Computed values

With HSE06 on r2SCAN geometries, we obtain for an O atom (bonded to 2 Ga and 1 Zn at 1.87 to 2.02 Å) in amorphous InGaZnO4 of low density (5.24 g/cm³) (defect-free, quenched sample 4) (remark: such values missed their lab check; a learned potential made the glass) a NQCC C_Q for ¹⁷O of 4.54 MHz.